First-principles data

formula & system & theory & remark & ε(+1/0) above E$_V$ of bixbyite In$_2$O$_3$ [eV] & ε(+1/-1) above E$_V$ of bixbyite In$_2$O$_3$ [eV] \\
\hline
interstitial H near the interface of amorphous Al2O3 on bixbyite In2O3(001) & 7.3 Å into the bixbyite In2O3 from interface 1, bonded to 1 O at charge +1, bonded to 2 In at charge -1 & TASK & one site in one model; one charge is only metastable; its depth differs with its charge; the same calculation in HSE06 missed its lab check & 4.87 & 3.26 \\